DFT results

Q: What does transition-state theory on optB88-vdW//r²SCAN+rVV10 give for the reaction Ru(tmm)(CO)3 → Ru(tmm)(CO)2* + CO (Ru(tmm)(CO)3 = tricarbonyl(trimethylenemethane)ruthenium) at a full inhibitor layer of butanethiol (bound by BuSH + OH* → C4H9S* + H2O; 2.7 per nm²), less one molecule per cell, on amorphous TiO2 with 4.1 OH per nm² (1.46 nm² cell, gas at 10 Pa) (remark: not checked against measurements; from a constrained structure, not a true saddle; one patch of a glass that a learned potential made; with estimated vibrations)?
A: The log10 of the rate constant of the reaction from the adsorbed state in s⁻¹ (250 °C) is -3.4.

Task: estimate the transition-state theory on r²SCAN+rVV10 result for the reaction [C4H11O3Si]* + Mo(CO)6 → [C4H11O3Si]Mo(CO)5* + CO at a full inhibitor layer of butyltrihydroxysilane (bound by Si(nBu)(OH)3 + OH* → SiC4H11O3* + H2O; 3.6 per nm²) on amorphous Al2O3 with 7.2 OH per nm² (1.11 nm² cell, gas at 10 Pa) (remark: not checked against measurements; one patch of a glass that a learned potential made; the reference layer relaxed to a lower form; the slab has a lower form; with estimated vibrations).
Answer: log10 of the rate constant of the reaction from the adsorbed state in s⁻¹ (250 °C) -10.6

Q: What does transition-state theory on ωB97M-V//r²SCAN+rVV10 give for the reaction O-H* + Ru(dmbd)(CO)3 → O-Ru(CO)3(dmbd·H)* (Ru(dmbd)(CO)3 = tricarbonyl(2,3-dimethylbutadiene)ruthenium) at a full inhibitor layer of acetic acid (bound by AcOH + OH* → C2H3O2* + H2O; 3.4 per nm²) on amorphous SiO2 surface bearing 4.1 OH groups per nm² (supercell area 1.45 nm², p_gas = 10 Pa) (remark: not checked against measurements; one patch of a glass that a learned potential made; the slab has a lower form; with estimated vibrations)?
A: The log10 of the rate constant of the reaction from the adsorbed state in s⁻¹ (250 °C) is -12.4.

Task: estimate the transition-state theory on HSE06-D3(BJ)//r²SCAN+rVV10 result for the reaction [C4H8O]* + Ru(tmm)(CO)3 → [C4H8O]Ru(tmm)(CO)2* + CO (Ru(tmm)(CO)3 = tricarbonyl(trimethylenemethane)ruthenium) at a full inhibitor layer of butanal (bound by butanal → C4H8O*; 0.9 per nm²) on a-Si3N4 with 4.3 NH2/nm² and 4.3 NH/nm² (supercell area 1.16 nm², p_gas = 10 Pa) (remark: not checked against measurements; a spectator ligand has slipped on or left its metal; its edge-sharing tetrahedra may be unusually reactive; one patch of a glass that a learned potential made; the slab has a lower form; with estimated vibrations).
Answer: log10 of the rate constant of the reaction from the adsorbed state in s⁻¹ (250 °C) -15.2

Q: What does transition-state theory on HSE06-D3(BJ)//r²SCAN+rVV10 give for the reaction [C4H9O3P]H* + HfCl4 → [C4H9O3P]HfCl3* + HCl at a full inhibitor layer of butylphosphonic acid (bound by BuPO3H2 + OH* → PC4H10O3* + H2O; 5.6 per nm²), less one molecule per cell, on Cu2O(100) with 5.6 bridging OH per nm² (a model of copper's native oxide) (1.43 nm² cell, gas at 10 Pa) (remark: not checked against measurements; from a constrained structure, not a true saddle; the reference layer relaxed to a lower form; with estimated vibrations)?
A: The log10 of the rate constant of the reaction from the adsorbed state in s⁻¹ (250 °C) is -2.4.

Q: What does transition-state theory on rev-vdW-DF2//r²SCAN+rVV10 give for the reaction O-H* + HfCp(NMe2)3 → O-Hf(C5H5)(NMe2)2* + HNMe2 (HfCp(NMe2)3 = (cyclopentadienyl)tris(dimethylamido)hafnium) at a full inhibitor layer of isopropanol (bound by iPrOH + OH* → C3H7O* + H2O; 5.0 per nm²) on amorphous HfO2 with 6.7 OH per nm² (1.19 nm² cell, gas at 10 Pa) (remark: not checked against measurements; a surface atom is drawn up, over an unknown barrier; from a constrained structure, not a true saddle; one patch of a glass that a learned potential made; with estimated vibrations)?
A: The log10 of the rate constant of the reaction from the adsorbed state in s⁻¹ (250 °C) is -54.3.

Task: estimate the transition-state theory on optB88-vdW//r²SCAN+rVV10 result for the reaction MoCl5 → MoCl4* + Cl* at a full inhibitor layer of N,N-dimethylaniline (bound by PhNMe2 → C8H10N* + ½ H2; 2.0 per nm²), less one molecule per cell, on W(110) (clean surface) (supercell area 1.48 nm², p_gas = 10 Pa) (remark: not checked against measurements; with estimated vibrations).
Answer: log10 of the rate constant of the reaction from the adsorbed state in s⁻¹ (400 °C) 11.8

Task: estimate the transition-state theory on HSE06-D3(BJ)//r²SCAN+rVV10 result for the reaction [C5H13O2Si]* + Ru(tmm)(CO)3 → [C5H13O2Si]Ru(tmm)(CO)2* + CO (Ru(tmm)(CO)3 = tricarbonyl(trimethylenemethane)ruthenium) at a full inhibitor layer of trimethoxy(propyl)silane (bound by Si(nPr)(OMe)3 + H* → SiC5H13O2* + CH4O; 2.3 per nm²) on hydroxylated monoclinic ZrO2 (-111) surface with a bridging OH density of 4.5 nm⁻² (supercell area 1.33 nm², p_gas = 10 Pa) (remark: not checked against measurements; from a constrained structure, not a true saddle; with estimated vibrations).
Answer: log10 of the rate constant of the reaction from the adsorbed state in s⁻¹ (250 °C) -31.4

Q: What does transition-state theory on rev-vdW-DF2//r²SCAN+rVV10 give for the reaction APTES → C9H22NO3Si* + H* (by C-H scission, with the H going to the surface's N; APTES = (3-aminopropyl)triethoxysilane) on bare (100) face of TiN (supercell area 1.16 nm², p_gas = 10 Pa) (remark: this method missed its lab check on sticking probabilities; crowded by its periodic images; with estimated vibrations)?
A: The log10 of the rate constant of the reaction from the adsorbed state in s⁻¹ (250 °C) is 2.7.

Q: What does transition-state theory on HSE06-D3(BJ)//r²SCAN+rVV10 give for the reaction O-H* + Ru(C6H6)(chd) → O-Ru(chd)(C6H6·H)* (Ru(C6H6)(chd) = (benzene)(1,3-cyclohexadiene)ruthenium) on OH-terminated a-WO3 (4.1 OH/nm²) as a model for tungsten native oxide (supercell area 1.46 nm², p_gas = 10 Pa) (remark: r2SCAN+rVV10 missed its lab check on sticking probabilities; a lower path may exist; one patch of a glass that a learned potential made; with estimated vibrations)?
A: The log10 of the rate constant of the reaction from the adsorbed state in s⁻¹ (250 °C) is 3.8.

Task: estimate the transition-state theory on optB88-vdW//r²SCAN+rVV10 result for the reaction Ru(cymene)(chd) → Ru(cymene)* + chd* (Ru(cymene)(chd) = (1,3-cyclohexadiene)(p-cymene)ruthenium) at a full inhibitor layer of aniline (bound by aniline → C6H6N* + ½ H2; 1.9 per nm²) on Ru(0001) (clean surface) (supercell area 1.57 nm², p_gas = 10 Pa) (remark: not checked against measurements; a spectator ligand has slipped on or left its metal; from a constrained structure, not a true saddle; its electronic state is in doubt; with estimated vibrations).
Answer: log10 of the rate constant of the reaction from the adsorbed state in s⁻¹ (250 °C) -9.6

Q: What does transition-state theory on optB88-vdW//r²SCAN+rVV10 give for the reaction Ta(NMe2)5 → TaC8H24N4* + C2H6N* (Ta(NMe2)5 = pentakis(dimethylamido)tantalum) on Mo(110) (clean surface) (supercell area 1.12 nm², p_gas = 10 Pa) (remark: r2SCAN+rVV10 missed its lab check on sticking probabilities; the adsorbed molecule has a nearly broken bond; the saddle may be that of another motion; with estimated vibrations)?
A: The log10 of the rate constant of the reaction from the adsorbed state in s⁻¹ (250 °C) is 5.2.